- CZTSe (No. 121), (110) plane strained biaxially by -2.4%: PBE energy relative to the unstrained cell 8.808 meV/atom, mean in-plane stress, positive in tension -2.494 GPa
- Y3Sc2GaN6 (No. 10): r²SCAN electron effective mass 0.30 m_e